When monoclinic ordered Ge0.125Si0.875 (Pm) is calculated with SCAN, the computed direct gap Eg,dir is 0.670 eV. When rhombohedral In1 K1 S2 (R-3m) (lattice fixed to that of KLuS2) is calculated with PBE0@PBE, the computed direct gap Eg,dir is 3.441 eV.